compound, space group, system, theory, remark, result
Cd₂CsP₂Rb, P4mm, -, PET-MAD-S 1.6+D3(BJ) (machine-learned potential), -, volume 27.9 Å³/atom
Ca₂Ni₃Si₆Sr, C2/m, -, MACE-MPA-0 (machine-learned potential), -, shear modulus (Hill average) 54.15 GPa; Young's modulus (Hill average) 135.1 GPa; highest zone-centre vibration of the computed cell 360.9 cm⁻¹; energy of mixing from SrNiSi2 and CaNiSi2 in the R-3m structure 6.843 meV/atom; Poisson's ratio (Hill average) 0.248; longitudinal speed of sound in a polycrystal 6.393 km/s
CsLaTi2O6, C2/m, -, DD-RSH-CAM, -, calculated band gap 6.81 eV
NiTa₃, Pm3̄n, -, HISS, without LO-TO splitting, top optical phonon 292 cm-1
GaMgRu, Pmmm, (100) plane strained biaxially by +1.6%, DFT-HSE06, -, lowest optical phonon at the zone centre (negative if imaginary) 147.4 cm⁻¹
Pt₂RhSn, P4/mmm, under uniaxial strain of +2.4% in the [110] direction, PET-OMat-S (machine-learned potential), -, "energy relative to the unstrained cell 6.212 meV/atom; uniaxial stress, positive in tension 4.724 GPa"
Sn4SSeTe2, Pmm2, -, r2SCAN+SOC, doubtful: so small a gap may close between the k-points, calculated band gap 0.02 eV
AlSc₃Si₂, Immm, -, SevenNet-0 (machine-learned potential), -, volume 18.9 Å³/atom
rhombohedral BaO₃Ti, -, (112̄0) plane strained biaxially by +0.8%, DFT-PBEsol, -, "energy relative to the unstrained cell 1.342 meV/atom; mean in-plane stress, positive in tension 2.062 GPa"
AlC₂NbTi₂, P6₃mc, -, DFT-r2SCAN, -, resistivity from phonons at 300 K (in the basal plane) 30.58 μΩ cm; resistivity from phonons at 300 K (along c) 55.86 μΩ cm; electron-phonon coupling constant λ 0.280; electrons' mean free path at 300 K 6.915 nm
Ga₂InLaPt, F222, -, r2SCAN+D3(BJ), -, volume 20.5 Å³/atom
Pt2Si2S3O3, Cm, -, DFT-HSE06, -, hole mass (harmonic mean over directions) 0.968 m_e
CaCu₂GeSi, I4mm, -, MACE-MPA-0 (machine-learned potential), -, shear modulus (Hill average) 44.63 GPa; Young's modulus (Hill average) 114.1 GPa; elastic constant C11 149.5 GPa; elastic constant C12 26.35 GPa; elastic constant C13 68.11 GPa; elastic constant C33 159.5 GPa
Cd₂S₃SeSn₂, Cm, -, DFT-PBEsol, -, volume 22.3 Å³/atom
KNaO₆Ta₂, Fm3̄m, "(001) biaxial strain, ε∥ = -4.5%, ε⊥ = 0", B1WC, -, calculated smallest direct gap 3.670 eV
Nb₄Ta₃Ti, P4/mmm, -, DFT-r2SCAN, -, calculated band gap 0.00 eV
Cl₆RbSn₂Tl, R3, lattice fixed to that of RbTlPb₂Cl₆, DFT (LDA), -, calculated smallest direct gap 2.114 eV
AsGa₆NP₄, R3, -, GFN1-xTB (tight binding), -, elastic constant C44 30.69 GPa; highest zone-centre vibration of the computed cell 365.2 cm⁻¹; Poisson's ratio (Hill average) 0.267; Vickers hardness (empirical estimate) 5.684 GPa; longitudinal speed of sound in a polycrystal 5.335 km/s; transverse speed of sound in a polycrystal 3.006 km/s
IrMgScSn, F4̄3m, -, DFT-PBEsol, -, elastic constant C44 92.01 GPa; Poisson's ratio (Hill average) 0.362
Al₄AsP₂Sb, I4̄2m, -, DFT-PBEsol, -, mean electron mass 0.27 m_e
AlTi₂Zn, I4/mmm, -, mBEEF, -, density of states within about 0.2 eV of the Fermi level 0.873 states/eV per atom; mean Fermi velocity 3.517 10⁵ m/s
LiInSeS, I212121, -, r2SCAN+rVV10, -, mean electron mass 0.28 m_e
Al₂BaSe₄, I4/m, -, DFT-r2SCAN, without LO-TO splitting, top optical phonon 438 cm-1
FrCoF6, R-3, -, DFT-r2SCAN, -, lowest optical phonon at the zone centre (negative if imaginary) -123.4 cm⁻¹